Computed values

| Formula | Case | Theory | Si-Si Wiberg bond order (bond to the leaving group) | Intrinsic atomic orbital charge on the central Si [e] | Intrinsic atomic orbital charge on the leaving Si [e] |
|---|---|---|---|---|---|
| third transition state in the aqueous cleavage of the Si-Si bond of Si(OSiH3)3-SiH3 (a cluster model of silicon under its native oxide) by HF | 3 further explicit waters, etchant at 1 mol/L, associative path; at this point: H transfer | ωB97M-V/SMD//B3LYP-D4 | 0.03 | 1.99 | -0.32 |
| the intermediate in the aqueous oxidation of the Si-Si bond of Si(SiH3)(NH2)(OH)-SiH3 (a cluster model of silicon with nitrogen) by H2O2 | 3 further explicit waters, etchant at 1 mol/L, multistep oxidation; at this point: adduct | ωB97M-V/SMD//B3LYP-D4 | 0.91 | 1.04 | 0.31 |